Calculations on the reaction MoO((CH3)3CN)* → Mo((CH3)3CN)* + O* on Mo(110) with optB88-vdW//rev-vdW-DF2 (remark: this method puts whole depositions too far uphill; a ligand is bound by another atom than usual; a bond is so stretched that an adsorbate may be little more than its pieces) yield a ΔE of reaction with adsorbates at infinite separation of -0.14 eV. With r²SCAN, we obtain for the Si–Zn complex (Si_Ga–Zn_Ga) in IGZO (P2/m, #10) (Ga and Zn ordered in rows, charge 0, atom: O with 1 Si at 1.64 Å and 2 Zn at 2.03 to 2.13 Å, 1.6 Å from the defect) a ground-state partial charge on oxygen from Bader analysis of -1.50 e and an O Bader charge variation ΔQ with respect to the perfect lattice of -0.20 e. Calculations on the reaction [C5H13O2Si]* + Ru(tmm)(CO)3 → [C5H13O2Si]Ru(tmm)(CO)2* + CO (Ru(tmm)(CO)3 = tricarbonyl(trimethylenemethane)ruthenium) at a full inhibitor layer of trimethoxy(propyl)silane (bound by Si(nPr)(OMe)3 + H* → SiC5H13O2* + CH4O; 2.8 per nm²), less one molecule per cell, on amorphous SiO₂ with 4.1 OH/nm² (1.45 nm² slab cell, gas phase at 10 Pa) with transition-state theory on rev-vdW-DF2//r²SCAN+rVV10 (remark: not checked against measurements; an unconfirmed saddle; one patch of a glass that a learned potential made; the slab has a lower form; with estimated vibrations) yield a log10(k/s⁻¹) from the adsorbed state at 250 °C of -7.8. Calculations on one impact of a neutral 5 eV Cl atom on fluorinated m-HfO₂(1̄11) (18.3 F/nm²) (target at 0 K, bombarded at normal incidence, line of incidence 1.14 Å from F (1.0 Å above the surface) and 1.30 Å from Hf (0.5 Å deep), depth zero at the highest host atom, negative on the vacuum side) with r²SCAN molecular dynamics (remark: the total energy wasn't well conserved; one trajectory, not a mean) yield an E_kin,slab(t = 336.8 fs) of 1.51 eV and an E_kin,slab(t = 378.8 fs) of 1.84 eV. Calculations on a Ga atom (bonded to 4 O; 3.71 Å from the defect) at an O vacancy holding one H (charge +1; as H on metal; the missing O was bonded to 3 In; nearest metals In at 2.0 Å, In at 2.3 Å, In at 2.5 Å, Zn at 3.6 Å and In at 3.7 Å) in In-Ga-Zn oxide (amorphous, 3:1:2 metal atomic ratio) with r²SCAN (remark: not checked against measurements; a learned potential made the glass; without the cell's charged background, about 0.2 eV higher per unit of positive charge; with the core hole its sign may differ) yield an initial-state ΔBE(Ga 1s) vs. the Ga mean in the defect-free film of -0.13 eV and a Ga 1s binding energy shift in the initial-state approximation, relative to the same atom without the defect of 0.11 eV. With r²SCAN+rVV10, we obtain for atomic H adsorbed on β-Si3N4(10-10) with 4.5 NH2 and 4.5 NH per nm² (coverage 0.76 per nm²) (remark: a self-trapped state could be lower) a closest bonding distance of adsorbate H to surface N of 1.04 Å. Calculations on InGaZnO₄ (R3m) containing 1.4×10²¹ cm⁻³ of Ta_Ga defects (11.1% of Ga sites) (gallium and zinc occupying different crystal layers, neutral dopant superlattice, r2SCAN cell parameters of the undoped host, SOC excluded) with TASK on r²SCAN geometries (remark: not checked against measurements) yield a mean energy of the third-lowest Ta d level in the conduction band (above the valence band edge) of 5.24 eV, a bottom of the third-lowest Ta d level in the conduction band (above the valence band edge) of 5.04 eV, a top of the third-lowest Ta d level in the conduction band (above the valence band edge) of 5.45 eV, a filling of the third-lowest Ta d level in the conduction band of 0.0 % and a share on Ta of the third-lowest Ta d level in the conduction band of 55 %. With vdW-DF2, we obtain for Pt(MeCp)Me3 adsorbed on bare Pt(111) (coverage 0.94 per nm², intact) (remark: partly dissociated, with a bond stretched by over 18%) a closest bonding distance of adsorbate C to surface Pt of 2.47 Å. Calculations on CH3Cl adsorbed on Si-terminated NiSi2(111) with rev-vdW-DF2 (remark: this method missed its lab check on binding energies) yield a harmonic-oscillator adsorption free energy at 10 Pa, 200 °C of 0.75 eV, a harmonic-oscillator adsorption free energy at 10 Pa, 300 °C of 0.94 eV and a harmonic-oscillator adsorption free energy at 10 Pa, 400 °C of 1.13 eV. With GGA-PBEsol, we obtain for the (415̄1) twin interface in Ru (hcp) (remark: not checked against measurements) a work of separation per unit area of 5.00 J/m^2. Calculations on the ligand transfer F* + TiCl4 → Cl* + TiFCl3, which hands Cl to a top Zr atom (originally bonded to 5 F and 3 O) on F-terminated m-ZrO₂(1̄11) (18.0 F nm⁻²) (in-plane supercell area: 1.33 nm2) with r²SCAN+rVV10 (remark: not checked against measurements; the starting site has a lower form; the surface is metastable, as it has a lower form) yield an E_ads of the reactant prior to reaction (more negative = stronger binding) of -1.00 eV, an energy of the adsorbed product state with respect to the separated reactants of -0.49 eV and a ΔE (separated reactants → separated products, most stable surface structure found) of 0.19 eV. Calculations on a substitutional Sb atom (Sb_Si) in diamond cubic silicon (defect charge +1, conc. 1E20 cm-3, temp. 300 K, relaxation-time approx., w/o free-carrier scattering) with HSE06 (partly with r²SCAN force constants) + T-matrix and Boltzmann transport (remark: the same calculation in r2SCAN missed its lab check on dopants that give free carriers) yield a cut-off frequency below which phonon modes account for 50% of the lattice heat conduction of 1.7 THz and a phonon MFP at 50% thermal conductivity accumulation of 870 nm. Calculations on the aqueous oxidation of the Ge-S bond of GeH2(OH)-SGeH3 (a cluster model of GeS2) by Br2 (3 further explicit waters, etchant at 1 mol/L, multistep oxidation) with LC-ωPBE-D3(BJ)/SMD//B3LYP-D4 (remark: this method missed its lab check; the vibrations don't confirm a saddle) yield a Gibbs energy of the second transition state relative to the separated reactants (Ge-O forms and Ge-S breaks, 25 °C) of 38.9 kJ/mol. With r²SCAN on r²SCAN+rVV10 geometries, we obtain for an unsupported 6-cation-layer (100) slab cleaved from ferroelectric o-HfO₂ (Pca21) (polar axis c, 1×2 cell, bare, doped with 1 La for Hf and 1 interstitial H per 51 Å² cell, dopants in the second cation layer) (remark: the same calculation in r2SCAN+rVV10 missed its lab check; includes a lasting rearrangement of the host; includes a move of the H to the surface; the doped film is only metastable with the dopants in the middle) a dopant segregation energy (mid-film reference, negative when segregation is favored) of -0.363 eV per La. Calculations on thermal ALD of rhodium films on Rh(111) from RhH(PF₃)₄, with CH₃CH(CH₃)OH as the second reactant (doses: 10 Pa for 2 s then 100 Pa for 10 s, with 5 s purges) with a mean-field microkinetic model on rev-vdW-DF2 (worse than guessing on published processes) (remark: this model missed its lab check; no growth of Rh, with solid C favoured; that may be false, as this functional puts deposition too far uphill; the precursor alone deposits more if its residues can form a compound) yield a net Rh GPC at 400 °C of 0.014 atoms/nm². Calculations on a Ti atom (in Cl2Ti; bonded to 2 Cl, and to 4 W of the surface) of reacted TiCl4 (split into Cl2Ti (on W) and 2 × Cl (on W)) on bare W(110) (coverage 0.88 per nm²) with RPBE ΔSCF on r²SCAN+rVV10 geometries (remark: its lab check passed, but had no case like this; its calibration, in a metal, may not carry over; other products may be lower; less sure for a transition metal in a compound) yield a Ti 2p3/2 binding energy (referenced to the Fermi level, calibrated to one measured line) of 454.12 eV. Calculations on the reaction [Ca(H₂O)₉]²⁺ + H₂PO₄⁻ ⇌ [Ca(H₂PO₄)(H₂O)₇]⁺ + 2 H₂O in aqueous solution (ligand, in any protonation state: phosphate) with LC-ωPBE-D3(BJ)/SMD//B3LYP-D4 with no outer waters (remark: the same calculation in ωB97M-V/SMD missed its lab check; the method's mean absolute error on like measurements is 8.8 log units) yield a log₁₀ K_bind (25 °C) of 6.8. Calculations on gaseous PH2(OSiMe3) (name: (trimethylsiloxy)phosphine) with ωB97M-V//ωB97X-D3(BJ) (remark: the ion is at best metastable) yield a P(3p) character of the attached electron's orbital at the anion's equilibrium geometry of 71 %, an O(2p) character of the attached electron's orbital at the anion's equilibrium geometry of 21 %, a residual weight of the relaxed anion's extra-electron orbital after projecting out the occupied free-atom shells of 4 % and a r_rms of the extra electron's orbital in the relaxed anion of 2.0 Å. With PBEsol (partly with r²SCAN force constants) + T-matrix and Boltzmann transport, we obtain for a substitutional Si atom (Si_Ge) in germanium-I (defect charge q = 0, n_def = 1 × 10^20 cm^-3, T = 300 K, RTA solution) (remark: the same calculation in r2SCAN missed its lab check; the host's gap nearly or wholly closes in this functional) a cut-off frequency below which phonon modes account for 50% of the lattice heat conduction of 1.2 THz and a phonon MFP at 50% thermal conductivity accumulation of 490 nm. With r²SCAN on r²SCAN+rVV10 geometries, we obtain for a surface F atom (bonded to 2 Al; 2.4 Å below the adsorbate-free surface's top heavy atom) beside intact adsorbed BCl3 on amorphous Al2O3 with 7.2 F per nm² (coverage 0.90 per nm²) (remark: one small patch, and a learned potential made the glass; the surface is metastable, as it has a lower form; partly dissociated, with a bond stretched by over 18%; at best metastable, as a reacted form is lower; a bond of the surface opens) an initial-state Bader charge of F (no core hole) of -0.89 e and a net Bader charge of the core-ionized fluorine atom, core-hole charge included of -0.07 e.